When TiSi2TaC4 [P3m1] (+3% uniaxial strain along [0001]) is calculated with DFT-PBE, the density of states within about 0.2 eV of the Fermi level is 0.287 states/eV per atom, the energy relative to the unstrained cell is 9.913 meV/atom and the uniaxial stress, positive in tension is 8.994 GPa. When Ti2NbVN4 [Pmmm] (-1% biaxial strain in the (001) plane) is calculated with GFN1-xTB (tight binding), the volume is 8.2 Å³/atom. When Sn2Pb3Si3 [P3m1, no. 156] is calculated with DFT-PBE, the volume is 32.1 Å³/atom. When Ge2InSbTe5 [P3m1, no. 156] (+1.5% strain applied along the [1-100] axis) is calculated with rev-vdW-DF2 (remark: doubtful), the density of states within about 0.2 eV of the Fermi level is 0.255 states/eV per atom. In experiments on unstrained AlN (zinc blende, F-43m), the electronic permittivity is 4.2. When AlN [F-43m] (+0.8% biaxial strain in the (001) plane) is calculated with DFT-PBEsol, the lowest optical phonon at the zone centre (negative if imaginary) is 639.8 cm⁻¹ and the mean electronic relative permittivity is 4.653. When ScGaN2 [P4/mmm] is calculated with SevenNet-0 (machine-learned potential), the volume is 10.8 Å³/atom. We ran DFT-PBEsol on ScTaP2 [P-3m1, no. 164] and found that its volume is 17.0 Å³/atom. When hafnium orthosilicate [P-3m1, no. 164] (under 2 GPa pressure) is calculated with DFT-PBE, the change in volume is -2.018 %. When In4SbAs2P [P-42m, no. 111] (-1% (110) biaxial strain) is calculated with DFT-PBEsol, the volume is 28.7 Å³/atom. We ran HSE06@PBE on a sheet of Sb2STe2 and found that its calculated smallest direct gap is 1.215 eV. When BeCd3Zn3Se7 [R3m, no. 160] is calculated with PET-OMAD-S (machine-learned potential), the elastic constant C44 is 19.62 GPa, the Poisson's ratio (Hill average) is 0.330, the longitudinal speed of sound in a polycrystal is 3.998 km/s, the transverse speed of sound in a polycrystal is 2.013 km/s and the elastic Debye temperature is 233.1 K. When HfZrTi2O8 [Pmmm, no. 47] (+1% (001) biaxial strain) is calculated with DFT-PBEsol, the calculated smallest direct gap is 1.824 eV. We ran DFT (LDA) on a two-dimensional crystal of InGa5Te6 and found that its electron effective mass is 0.29 m_e. When LaYTa2O8 [C2] is calculated with DFT-PBEsol, the calculated band gap is 3.95 eV. When GeSiO4 [Cc, no. 9] is calculated with DFT (r2SCAN) (remark: doubtful), the hole mass (harmonic mean over directions) is 7.167 m_e. When Co3Pb2 [R-3m, no. 166] is calculated with PET-OMat-S (machine-learned potential), the lowest optical phonon at the zone centre (negative if imaginary) is 38.51 cm⁻¹. When Mn3Co3Pt2 [P4mm, no. 99] (+2% biaxial strain in (001), no Poisson relaxation) is calculated with DFT-PBEsol (remark: not the ground state), the calculated band gap is 0.00 eV. We ran DFT (LDA) on Li2ClI [R-3m, no. 166] (-2.4% (10-10) biaxial strain) and found that its lattice constant a is 3.888 Å, its lattice constant c is 18.17 Å, its density is 3.771 g/cm³, its mean distance to the nearest neighbour is 2.602 Å, its shortest distance from Cl to its first shell of neighbours is 2.535 Å and its longest distance from Cl to its first shell of neighbours is 2.664 Å. We ran PET-OMat-S (machine-learned potential) on Mn3FeSi4 [R3] (+1.5% shear strain between [1-100] and [11-20]) and found that its energy relative to the unstrained cell is 1.025 meV/atom and its shear stress is 1.959 GPa. We ran DFT (r2SCAN) on AgCd2CCl [Imma, no. 74] (ordered, space group Ima2) and found that its formation energy is 0.16 eV/atom. When MgCdZnTe3 [P3m1, no. 156] is calculated with DFT-PBEsol (remark: doubtful), the static dielectric constant is 10.6. When K4HgAs2 [R-3m, no. 166] is calculated with DFT-PBEsol, the electron effective mass is 0.25 m_e. We ran TPSS on MgZnO2 [Cm, no. 8] (ε = +2.4% along [010], all other strain components zero) (remark: doubtful) and found that its hole mass (harmonic mean over directions) is 0.913 m_e. We ran DFT-PBEsol on HfWN2 [P-3m1, no. 164] and found that its volume is 10.7 Å³/atom.